Calculated properties

Crystal  Space group  System  Method  Remark  Result
amorphous phase of In-Ga-Zn-O with 2:1:3 cation stoichiometry  -  O atom (bonded to 2 In and 2 Zn; 3.35 Å from the defect) at an O vacancy holding one H (charge -1; as H on metal; the missing O was bonded to 2 In and 1 Ga; nearest metals Ga at 2.0 Å, In at 2.4 Å, In at 2.4 Å, Zn at 3.1 Å and Ga at 3.1 Å)  HSE06 on r²SCAN geometries  such values missed their lab check; a learned potential made the glass; it may ionize in a larger cell; metals trap two of the electrons, and in HSE06 such forms are almost never as stable as charge +1; includes a lasting rearrangement of the glass  NQCC C_Q for ¹⁷O 3.32 MHz
amorphous phase of In-Ga-Zn-O with 1:3:6 cation stoichiometry  -  O atom (bonded to 2 Ga and 1 Zn; 3.55 Å from the defect) at an O vacancy holding one H (charge -1; as H on metal; the missing O was bonded to 1 In, 1 Ga and 2 Zn; nearest metals Zn at 1.5 Å, Ga at 1.7 Å, Zn at 2.0 Å, In at 2.6 Å and Ga at 3.5 Å)  r2SCAN  such values missed their lab check; a learned potential made the glass; metals trap two of the electrons, and in HSE06 such forms are almost never as stable as charge +1  NQCC C_Q for ¹⁷O 4.90 MHz; EFG tensor asymmetry 0.74
amorphous gallium-zinc oxide (1:2 Ga:Zn)  -  Zn atom (bonded to 5 O; 3.95 Å from the defect) at interstitial H (charge +1; as a hydroxyl; nearest metals Zn at 2.2 Å, Ga at 2.5 Å, Zn at 2.5 Å, Zn at 2.9 Å and Ga at 3.0 Å)  HSE06 on r²SCAN geometries  such values missed their lab check; a learned potential made the glass  ⁶⁷Zn quadrupole coupling C_Q (eQV_zz/h) -18.9 MHz
the reaction Ru(dmbd)(CO)3* → Ru(CO)3* + dmbd* on Al-terminated RuAl(100) precovered with 16.1 H per nm²  -  1.61 nm² cell, dmbd: 2,3-dimethylbutadiene  optB88-vdW//rev-vdW-DF2  the same calculation in rev-vdW-DF2 missed its lab check on clean surfaces' barriers; DFT didn't follow the whole path; the clean surface's value is doubtful; it binds differently on the clean surface  coverage-induced shift of the transition-state energy from its clean-surface value, both relative to the gas phase -1.15 eV
gas-phase oxidative addition of HF to RhCl(CO) to form RhHClF(CO)  -  -  ωB97M-V//ωB97X-D3(BJ)  this method missed its lab check on activation energies  298 K activation enthalpy for the singlet channel measured from the separated-reactant asymptote 59.0 kJ mol⁻¹
amorphous SiO2 with 4.1 F per nm²  -  etch step (*O)3SiF + H(g) → (*O)2SiHF + *O• (H• breaking the Si-O back bond, from the Si side), at a site where one Si atom starts bonded to F at 1.56, O at 1.61, O at 1.62, O at 1.63 Å, 1.45 nm² cell  HSE06-D3(BJ)//r²SCAN+rVV10 with a CCSD(T) cluster correction  this method missed its lab check on barriers; one patch of a glass that a learned potential made; one site of one small amorphous model; semilocal DFT tends to lower or remove radicals' barriers; the surface is metastable, as it has a lower form  Ea from the adsorbed state 2.98 eV; energy of the TS referenced to the separated reactants 2.96 eV; reverse barrier 1.83 eV; max_(i<j) (Ej − Ei) along the reaction path 2.98 eV
amorphous phase of In-Ga-Zn-O with 2:1:1 cation stoichiometry  -  O atom (bonded to 1 In, 1 Ga and 1 Zn; to 2 In, 1 Ga and 1 Zn without the defect; 2.52 Å from the defect) at an O vacancy with one H 2.9 Å away (charge -1; as H on metal; the missing O was bonded to 2 In, 1 Ga and 1 Zn; the metals nearest to the vacant site are Ga at 1.6 Å, In at 1.9 Å, Zn at 2.3 Å, In at 2.3 Å and Zn at 3.0 Å)  r2SCAN  not checked against measurements; a learned potential made the glass; it may ionize in a larger cell; metals trap two of the electrons, and in HSE06 such forms are almost never as stable as charge +1; without the cell's charged background, about 0.2 eV higher per unit of positive charge; with the core hole its sign may differ  initial-state O 1s core-level binding energy shift relative to the O average in the defect-free film -0.27 eV; ΔEB(O 1s, initial state) with respect to the same site in the defect-free cell -0.41 eV
amorphous In-Ga oxide (In:Ga = 1:5)  -  Ga atom (neighbours O at 1.81, 1.84, 1.85 and 1.87 Å; nearest metal Ga at 3.01 Å; 4.33 Å from the defect) at an O vacancy with one H 2.8 Å away (charge 0; as H on metal; the missing O was bonded to 1 In and 2 Ga; the metals nearest to the vacant site are Ga at 2.1 Å, In at 2.2 Å, Ga at 2.6 Å, In at 2.8 Å and Ga at 3.2 Å)  r2SCAN  not checked against measurements; a learned potential made the glass; this method's Ga and In couplings were 30 to 70% too small in two measured radicals; the isotropic part lacks core polarization; this form is never the stable one in HSE06  ⁶⁹Ga isotropic HFC constant 59.7 MHz; smallest-magnitude principal component of the ⁶⁹Ga HFC tensor 57.6 MHz; gallium-69 principal hyperfine parameter A of intermediate magnitude 57.9 MHz; largest-magnitude ⁶⁹Ga A-tensor principal component 63.6 MHz
gas-phase Rh(Me-amd)(CO)2 + Br -> Rh(CH3NC(CH2)NCH3)(CO)2 + HBr  -  Me-amd: N,N'-dimethylacetamidinate  ωB97X-D3(BJ)  -  reacting C-H bond length in reactant 1 1.10 Å; Mayer's bond order for the reacting carbon-hydrogen bond in the first-listed reactant 0.94; Hirshfeld charge q_Rh in reactant 1 0.22 e; q_Hirshfeld(C) at the reaction site in the first reactant -0.10 e
non-crystalline HfO2 layer over a non-crystalline Al2O3 underlayer  -  O vacancy (charge 0; 0.1 Å into the amorphous Al2O3 from the interface; nearest its centre are Al at 1.4 Å, Hf at 2.1 Å and Al at 2.1 Å) in a stack  PBEsol on HSE06 geometries  atoms' shifts narrowly missed their lab check; one small model of the interface; a lower structure may be missing  initial-state Al 2p binding energy shift due to the defect, for a single atom 1.4 Å from the defect centre -0.20 eV; initial-state Hf 4f binding energy shift due to the defect, for a single atom 2.1 Å from the defect centre 0.05 eV; initial-state Al 2p binding energy shift due to the defect, for a single atom 2.1 Å from the defect centre 0.00 eV; initial-state O 1s binding energy shift due to the defect, for a single atom 2.3 Å from the defect centre -0.02 eV; average initial-state O 1s BE shift due to the defect for 2 atoms 2.5 Å from its center 0.17 eV; initial-state O 1s binding energy shift due to the defect, for a single atom 2.7 Å from the defect centre 0.13 eV
wurtzite AlN  P63mc, hexagonal  Y substituting for Al complexed with Mg substituting for Al, charge 0, spin 1/2, about Cs symmetry, nucleus: N with 4 Al at 1.85 to 1.91 Å, 2.8 Å from the atom with the most spin, mean of 2 alike  r²SCAN on HSE06 geometries  in a test radical the isotropic part was over 25% off the all-electron value  ¹⁴N isotropic hyperfine coupling constant 2.97 MHz; ¹⁴N anisotropic hyperfine constant b (A∥ = a + 2b) 2.72 MHz
TiAl3  I4/mmm  P trapped at a vacancy of Al, the lowest of the inequivalent Al sites, P next to 4 Ti and 8 Al  r2SCAN  -  nearest P–Ti separation 2.52 Å; nearest P–Al separation 2.92 Å; off-centre distance of phosphorus from the closest ideal aluminum site (vacated) 0.00 Å
clean (01-12)-oriented α-Fe2O3 slab  -  reaction Fe* + CH3OH(g) → Fe(OCH3)* + H* (on O) at a top Fe atom (originally bonded to 5 O), 1.35 nm² cell  ωB97M-V//r²SCAN+rVV10  not checked against measurements  ligand uptake energy (negative = exothermic) -1.37 eV
HfZrO4  Pc, monoclinic  Al substituting for Hf complexed with Al substituting for Hf, polar orthorhombic phase, Hf and Zr in alternate (001) planes, charge -1, spin 1/2, about C1 symmetry, nucleus: O with 1 Al at 1.86 Å and 1 Zr at 2.22 Å, with the most spin  DD-PBE0 on HSE06 geometries  this charge is never the stable one  ¹⁷O A_iso -42.9 MHz; ¹⁷O anisotropic HFCC A_aniso (A∥ = A_iso + 2A_aniso) -111 MHz; ¹⁷O quadrupolar coupling constant CQ -11.7 MHz; Voronoi atomic spin population ρ 0.712 electrons
cyclo[CCCHCHCH]* → CHCHCCCH* on the Co/Si-terminated (110) surface of CoSi2  -  -  rev-vdW-DF2  not checked against measurements; the surface itself rearranges  reaction energy with each species adsorbed separately 0.64 eV
amorphous HfO2 with 6.7 OH per nm², then modified (added HCl: 5.0 per nm²)  -  recoil ejection of HfCl2 from the surface, kick along the outward normal to the group HfCl2 as a whole, which has 4 Hf-O and 1 Hf-Cl bonds to the surface and whose Hf lies 1.85 Å below the highest atom, 1.19 nm² cell at 0 K, one trajectory after a recoil of 7.127 eV, the departing fragment being the kicked atoms with any ligands that hung on them, less any that have broken away  r²SCAN molecular dynamics  may be off, as the trajectory didn't conserve energy well; a learned potential made the glass  μ of the departing fragment within its integration spheres at 23.8 fs 0.00 Bohr magnetons; μ of the departing fragment within its integration spheres at 52.3 fs 0.00 Bohr magnetons; μ of the departing fragment within its integration spheres at 94.3 fs 0.00 Bohr magnetons; μ of the departing fragment within its integration spheres at 158.8 fs 0.00 Bohr magnetons; μ of the departing fragment within its integration spheres at 229.3 fs 0.00 Bohr magnetons; μ of the departing fragment within its integration spheres at 307.3 fs 0.00 Bohr magnetons
orthorhombic TiSi2  Fddd, orthorhombic  Cr randomly substituted for Ti, 11.9 per 100 lattice sites, or 36% of the Ti sites, begun with parallel moments  PBEsol  -  DOS at EF 0.45 states/(eV atom)
In-doped polar orthorhombic ZrO2 (Pca2₁) with In on 6.25% of cation sites and charge-compensating vacancies on 1.56% of O sites  -  (001) film at 0% biaxial strain, one quasi-random Zr30In2O63 cell, uniform polarization reversal through the tetragonal structure  r²SCAN+rVV10  this method missed its lab check; real films switch at far lower fields  forward intrinsic coercive field (maximum-slope estimate from the switching path) 8.1 MV/cm; Ec (intrinsic, max. path slope, backward) 8.8 MV/cm
protonolysis reaction Sn(CH3)4(g) + CH3OH(g) → Sn(CH3O)(CH3)3(g) + CH4(g)  -  -  ωB97X-D3(BJ)  -  length of the newly formed Sn–O bond in the first product 1.98 Å; Mayer bond order (MBO) of the newly formed Sn–O bond in the first product 0.82; Hirshfeld charge q(Sn) in the first product 0.59 e; d(H–C) of the new bond in the second product 1.10 Å; H–C Mayer bond order in the second product (new bond) 1.00
monoclinic GaAl7N8  Cm, monoclinic  Ir substituting for Ga, an ordered alloy  r2SCAN  -  Bader charge on Ir for defect charge state q = +2 1.29 e; Bader charge on Ir for defect charge state q = +1 1.06 e; Bader charge on Ir for defect charge state q = 0 0.79 e; Bader charge on Ir for defect charge state q = -1 0.47 e; Bader charge on Ir for defect charge state q = -2 -0.03 e; Bader charge on Ir for defect charge state q = -3 -0.63 e
deposition of ruthenium on Ru(10-11) by thermal ALD cycles of Ru(C6H6)(1,3-C6H8)/O3/H2  -  doses: 10 Pa for 2 s then 100 Pa for 10 s then 100 Pa for 10 s, with 5 s purges, chd: 1,3-cyclohexadiene  a mean-field microkinetic model on rev-vdW-DF2 (worse than guessing on published processes)  this model missed its lab check; the model has no sink for the precursor's carbon, so any that stays limits growth; saturation is unsure, as dense layers rebuild the surface; self-limited growth  net Ru atom uptake per ALD cycle at 100 °C 0.39 atoms/nm²; net Ru atom uptake per ALD cycle at 300 °C 1.4 atoms/nm²; net Ru atom uptake per ALD cycle at 400 °C 1.8 atoms/nm²
the reaction H2O* + O* → 2 OH* on Ir(211) precovered with 9.1 O per nm²  -  1.09 nm² cell  RPBE//rev-vdW-DF2  the layer has a lower arrangement that the search missed; the layer rearranges into a higher form than its reference, and a lower one may exist; the search may have missed a lower arrangement of the layer  coverage-induced shift of the transition-state energy from its clean-surface value, both relative to the gas phase 1.81 eV
initially bare 4H-SiC(11-20) after adsorption of 7.5 O per nm²  -  removal of one surface atom as Si(g), 1.07 nm² cell  rev-vdW-DF2//r²SCAN+rVV10  not checked against measurements; a rebuilt layer, which a real surface needn't reach; an upper bound  removal energy at the easiest site found, with any ligands taken from the surface 8.98 eV
a Ge vacancy near the interface of pseudomorphic Si0.5Ge0.5 on Si(001)  -  2.1 Å into the Si0.5Ge0.5 from interface 1, at a site bonded to 4 Si  HISS  one site in one model; a metastable level in HSE06; a nearby site is lower; a lower state of another sort isn't counted; not converged with the cell's size; the same calculation in HSE06 missed its lab check  Et − Ev (0/-2), Si0.5Ge0.5 0.58 eV